Calculated properties

Y2CdS4 (I41/amd, no. 141), Bi at the Cd position, 1 of 4 replaced by r²SCAN+SOC (remark: doubtful: it includes the strain energy of another functional's geometry) => substitution energy E_sub 2.23 eV
GeSi2 (P1, no. 1), Al at the Ge position (next to 1 Ge and 3 Si), 1 of 8 replaced by PET-OMat-S (machine-learned potential) => substitution energy E_sub 0.53 eV
LiFeAs (P4/nmm, no. 129), Ni at the Li position, 1 of 8 replaced by PET-OMat-S (machine-learned potential) => substitution energy E_sub 1.01 eV
CsKF2 (P4/mmm), Ba substituting for Cs, 1 in 8 by DFT-PBE => substitution energy E_sub -0.10 eV
GeSb2Te4 (R-3m, no. 166), In at the Ge position, 1 of 4 replaced by DFT-r2SCAN => substitution energy E_sub -0.95 eV
Hf2CN (P4/mmm, no. 123), Cl at the N position, 1 of 8 replaced by DFT-PBE => substitution energy E_sub 4.02 eV
TiSi3C4 (P3m1), Sb substituting for Si (site 1 of 3), 1 in 12 by DFT-PBE (remark: doubtful) => substitution energy E_sub 3.27 eV
Ge3Si3N8 (R3), Ga substituting for Si, 1 in 6 by DFT-PBEsol => substitution energy E_sub 2.81 eV